Simulation summary

PtKRbF₆ in P312 / SevenNet-0 (machine-learned potential) / G_VRH 5.46 GPa / Hill Young's modulus EH 14.69 GPa / single-crystal elastic constant C11 30.43 GPa / single-crystal elastic constant C12 21.34 GPa / single-crystal elastic constant C13 10.16 GPa / single-crystal elastic constant C33 14.98 GPa
Be₄SeTe₃ in P4̄m2 / GFN1-xTB (tight binding) / G_VRH 59.63 GPa / Hill Young's modulus EH 145.4 GPa / single-crystal elastic constant C11 176.0 GPa / single-crystal elastic constant C12 24.14 GPa / single-crystal elastic constant C13 58.59 GPa / single-crystal elastic constant C33 142.2 GPa
Ge₄PbC₃ in P3m1 / MACE-MPA-0 (machine-learned potential) / G_VRH 24.75 GPa / Hill Young's modulus EH 65.68 GPa / single-crystal elastic constant C11 91.74 GPa / single-crystal elastic constant C12 37.55 GPa / single-crystal elastic constant C13 46.32 GPa / single-crystal elastic constant C33 138.2 GPa
V₂MgI₆ in C2/m / rVV10 / G_VRH 11.84 GPa / Hill Young's modulus EH 30.19 GPa / max. atomic spin moment ms 2.756 μB / Voigt-Reuss-Hill Poisson ratio ν_VRH 0.275